First-principles data

LiAgF2 (P4/mmm, tetragonal); WC (remark: doubtful: it includes the strain energy of another functional's geometry); energy of mixing from LiF and AgF in the Fm-3m structure: 179.5 meV/atom